lanthanum rhodium phosphide (LaRh2P2) [P3221], neutral La-on-Rh antisite (site 2 of 2), 30-atom cell / PBEsol / near-Fermi-level density of states (DOS, window half-width ≈ 0.4 eV) 0.531 states/eV per atom
zirconium tin nitride (Zr3SnN) [Cmcm] / WC / near-Fermi-level density of states (DOS, window half-width ≈ 0.4 eV) 0.510 states/eV per atom